First-principles data

| formula | symmetry | theory | remark | net magnetic moment [μB/atom] |
|---|---|---|---|---|
| TaRhCo₄ | F-43m | DFT (LDA) | - | 0.83 |
| Cr7Ir | I4/mmm | PBEsol+SOC | doubtful | 0.30 |